First-principles data

PBEsol on HSE06 geometries gives nickel on the zirconium site (NiZr) in monoclinic zirconia (P2<sub>1</sub>/c, #14) (charge 0, spin 1, about C1 symmetry, nucleus: O with 3 Zr at 2.05 to 2.20 Å, 4.08 Å from the atom with the most spin) (remark: a lower, rearranged state exists; not a gapped ground state in this method) an isotropic hyperfine interaction with the oxygen-17 nucleus of -2.89 MHz, a uniaxial hyperfine constant b of the oxygen-17 nucleus (A∥ = a + 2b) of -5.07 MHz and a N↑ − N↓ in the atom's Voronoi cell of 0.063 electrons.
DD-RSH-CAM gives niobium on the indium site (NbIn) in ordered In<sub>0.25</sub>Al<sub>0.75</sub>As (P-43m, #215) (ordered alloy) (remark: less sure for a partly filled d or f shell) a (0/1+) defect level above the top of the valence band of 0.61 eV and a (0/1+) defect level below the bottom of the conduction band of 1.65 eV.
r2SCAN predicts that an O atom (bonded to 2 In and 2 Zn at 2.08 to 2.36 Å) in amorphous In-Zn oxide (In:Zn = 5:1) (defect-free, quenched sample 3) (remark: such values missed their lab check; a learned potential made the glass) has a ¹⁷O QCC (C_Q) of -2.87 MHz and an asymmetry parameter of the nuclear quadrupole interaction of 0.84.
r2SCAN gives silver diffusion via vacancies in RuSi (ruthenium monosilicide) (Pm-3m, #221) (replacing ruthenium, with a ruthenium-site vacancy as its partner) a Q<sub>Bader</sub>(Ag), lowest-energy state of -0.31 e, a magnetic moment of Ag in the lowest-energy state of 0 Bohr magnetons, a defect relaxation volume in the ground state of 2.2 Å³, a shortest Ag–Si interatomic distance in the most stable configuration of 2.62 angstrom and a shortest Ag–Ru interatomic distance in the most stable configuration of 2.88 angstrom.
self-consistent HSE06 on r²SCAN+rVV10 geometries gives a shorted capacitor of polar (Pca21) Hf0.5Zr0.5O2 (001) between NiO2-ended LaNiO3(001) electrodes (8 cation planes thick, ordered alloy, cubic perovskite LaNiO3 strained to fit the film, abrupt single-domain model, polarization counted from cubic fluorite) (remark: the same calculation in HSE06 missed its lab check; the electrode is strained by up to 6.2%; an electrode reconstructed; a band edge is near the Fermi level in r2SCAN+rVV10, so carriers may spill into the film; a hybrid is unreliable in the metal) an E<sub>C</sub> − E<sub>F</sub> at the interface that the polarisation points away from of 5.15 eV, a φ<sub>Bn</sub> at the interface where P points from the film into the electrode of 4.89 eV, a hole barrier Φ<sub>h</sub> at the interface with negative bound polarization charge of 0.61 eV and a hole barrier Φ<sub>h</sub> at the interface with positive bound polarization charge of 0.88 eV.
HSE06 ΔSCF on r²SCAN geometries predicts that a hydroxyl's O at interstitial H (charge +1) in a-InGaZnO (In:Ga:Zn = 3:1:2) (remark: a learned potential made the glass; without the cell's charged background, about 0.2 eV higher per unit of positive charge; some sites aren't minima in HSE06; some sites include a lasting rearrangement of the glass) has an avg. ΔBE(O 1s) (29 sites, vs. mean O BE of the defect-free film) of 1.48 eV, a lowest O 1s core-level shift among 29 sites, relative to the mean O 1s binding energy of the defect-free film of 0.74 eV, a maximum ΔE<sub>B</sub>(O 1s) over 29 sites, referenced to the mean for O in the defect-free film of 2.10 eV, a ΔBE(O 1s) vs. the defect-free film's O mean, avg. of the 9 sites bonded to 2 In + 1 Zn of 1.54 eV and a mean O 1s core-level binding-energy shift over the 6 sites bonded to 3 In (relative to the O mean in the defect-free film) of 1.57 eV.
HSE06 on r²SCAN geometries gives an In atom (bonded to 6 O at 2.10 to 2.41 Å) in a-InGaZnO (In:Ga:Zn = 1:2:1) (melt-quench model no. 5, without defects) (remark: such values missed their lab check, which had only other elements; a learned potential made the glass) a C_Q(¹¹⁵In) of -249 MHz.
r²SCAN molecular dynamics predicts that the recoil ejection of TiO from the surface of initially bare TiN(100) surface with N replaced by 2 O (1.4 per nm²) (outward-normal kick to the whole TiO group incl. shared ligands, 4 Ti-N and 4 O-Ti bonds to the surface, Ti 2.24 Å below the highest atom, 0.71 nm² cell, 0 K, one trajectory, 12.45 eV recoil) has a TiO center-of-mass kinetic energy along the surface normal at 8.82 fs of 10.81 eV, a TiO center-of-mass kinetic energy along the surface normal at 18.4 fs of 8.44 eV, a TiO center-of-mass kinetic energy along the surface normal at 29.06 fs of 5.63 eV, a TiO center-of-mass kinetic energy along the surface normal at 42.02 fs of 3.49 eV, a TiO center-of-mass kinetic energy along the surface normal at 60.04 fs of 2.28 eV and a TiO center-of-mass kinetic energy along the surface normal at 82.49 fs of 1.23 eV.